Calculated properties

ZnSnO2 (space group I-42d, tetragonal) by mBJ => hole mass (harmonic mean over directions) 1.724 m_e
AlYN2 (space group P3m1, trigonal), -1.5% (0001) biaxial strain by DFT (PBEsol) => hole mass (harmonic mean over directions) 1.325 m_e, shear modulus (Hill average) 38.81 GPa, Young's modulus (Hill average) 106.9 GPa, elastic constant C11 211.2 GPa, elastic constant C12 95.31 GPa
CdMgSe2 (space group P3m1, trigonal) by DFT (PBEsol) => hole mass (harmonic mean over directions) 0.344 m_e
cubic Rb2Te by PBEsol+D3 (remark: doubtful) => hole mass (harmonic mean over directions) 2.086 m_e
Al2GaPSb2 (space group Cm, monoclinic) by DFT (r2SCAN) => hole mass (harmonic mean over directions) 0.202 m_e
rock-salt CaS (space group Fm-3m, cubic), at 4 GPa by DFT (r2SCAN) => hole mass (harmonic mean over directions) 0.488 m_e
Al3P2N (space group Cmc21, orthorhombic) by DFT (r2SCAN) => hole mass (harmonic mean over directions) 0.618 m_e
NbLuO4 (space group I41/amd, tetragonal) by DFT (r2SCAN) => hole mass (harmonic mean over directions) 1.519 m_e
BaCuSF (space group P4/nmm) by LDA (VWN) => hole mass (harmonic mean over directions) 0.849 m_e
InScN2 (space group P3m1, trigonal) by RPBE (remark: doubtful) => hole mass (harmonic mean over directions) 0.543 m_e
magnesite (MgCO3) (space group R-3c) by DFT (PBEsol) => hole mass (harmonic mean over directions) 3.157 m_e
cubic BAs (space group F-43m, cubic), +1.6% equibiaxial strain in (111), other strain components zero by DFT (PBE) => hole mass (harmonic mean over directions) 0.232 m_e